Simulation summary

r2SCAN meta-GGA gives Ge3SiO8 [C2/m] (+2.25% shear strain between [100] and [010]) a computed E_gap of 3.03 eV.
DFT-LDA gives ZrReS2Te2 [#187] (at 1 GPa) a computed E_gap of 0.00 eV.
HSE06 hybrid DFT predicts that HgZn3S3Se [#156] has a computed E_gap of 1.98 eV.
PBE+D3(BJ) predicts that VSnS4 [#164] (on the lattice of VSnSe4) has a computed E_gap of 0.00 eV.
DFT (PBE) gives CdHg2Zn2S5 [Imm2] (+1.5% biaxial strain in the (010) plane, other dimensions held) a computed E_gap of 0.51 eV.
DFT-LDA gives Al2SeS [#187] (+2.4% biaxial strain in the (0001) plane) a computed E_gap of 0.94 eV.
HSE06@PBE predicts that LaY2NbO7 [#63] has a computed E_gap of 4.95 eV.
DFT (PBE) predicts that GeSi2 [#156] has a computed E_gap of 0.57 eV.
HSE06 hybrid DFT predicts that Ba2RuSnO6 [P4/mmm] has a computed E_gap of 0.00 eV.
DFT (PBE) gives SnAs2O7 [#14] a computed E_gap of 2.16 eV.
DFT (PBEsol) predicts that HfGeSi2O8 [P2221] has a computed E_gap of 3.56 eV.
DFT (PBE) gives In6Ga2Te7S [#38] (at 1 GPa) a computed E_gap of 0.00 eV.